Simulation summary

ωB97X-D3(BJ) predicts that gaseous SbCl4⁺ (singlet, cation of: antimony tetrachloride) has a center–ligand internuclear distance R(Sb–Cl) of 2.221 angstrom, a smallest chlorine–antimony–chlorine angle of 109 ° and a max. bond angle Cl-Sb-Cl of 110 °.
ωB97X-D3(BJ) predicts that gaseous SbCl2 (name: antimony dichloride) has a center–ligand internuclear distance R(Sb–Cl) of 2.324 angstrom and a Cl–Sb–Cl angle of 98 °.
PBE0-D3(BJ) predicts that gaseous SbCl2(OiPr) has a central-atom-to-ligand Sb-Cl distance of 2.354 angstrom, a central-atom-to-ligand Sb-O distance of 1.919 angstrom, an IAO atomic charge at the Sb center of 1.21 e and a Bader partial charge on the Sb centre of 1.72 e.
ωB97X-D3(BJ) gives gaseous SbCl2(SH) (name: dichloro(sulfanyl)antimony) a center–ligand internuclear distance R(Sb–Cl) of 2.330 angstrom, a distance between the antimony and sulfur atoms of 2.380 angstrom, a Cl–Sb–Cl angle of 95 °, a Cl-Sb-S bond angle (min.) of 97 ° and a widest Cl–Sb–S angle of 98 °.